First-principles data

r2SCAN+rVV10 predicts that the reaction InCH3(g) → InCH3* (adsorption of a growth species) on 2×2-reconstructed GaN(0001) surface with N adatoms and H coverage (1.05 nm² cell) (remark: not checked against measurements; a bond of the slab itself opens) has an adsorption energy (negative if bound) of -2.02 eV.

rev-vdW-DF2//r2SCAN+rVV10 predicts that AlMe2Cl adsorbed on amorphous HfO2 with 6.7 OH per nm² (coverage 0.84 per nm², intact) (remark: not checked against measurements; one small patch, and a learned potential made the glass) has an adsorption energy (against half a free [AlMe2Cl]2 molecule) of -1.24 eV.

r2SCAN+rVV10 gives the reaction As4(g) → As4* (adsorption of a growth species) on clean GaAs(001)-c(4×4)β (1.28 nm² cell) (remark: not checked against measurements) an adsorption energy (negative if bound) of -0.58 eV.

ωB97M-V//r2SCAN+rVV10 gives AlCl3 on the fluorinated anatase TiO2(101) surface, terminal F 5.2 nm⁻², bridging F 5.2 nm⁻² (coverage 0.86 × 10¹⁴ cm⁻², molecular state) (remark: not checked against measurements) an adsorption energy (against half a free Al2Cl6 molecule) of -0.29 eV.